Calculated properties

compound & case & method & remark & incorporation energy per Be dopant from wurtzite BeO, with monoclinic ZrO$_2$ as by-product [eV per Be] \\
\hline
isolated slab with 6 metal-atom layers built from bulk ferroelectric Pca21 ZrO$_2$ in the (001) orientation & polar along c, 1×2 in-plane supercell, 2 ion pairs adsorbed (OH⁻ on the positive side, H⁺ on the negative side), 1 substitutional beryllium on zirconium sites and 1 oxygen vacancy per 53 Å² supercell, dopants in the cation plane nearest the negative polar surface & r²SCAN on r²SCAN+rVV10 geometries & not checked against measurements & 0.125 \\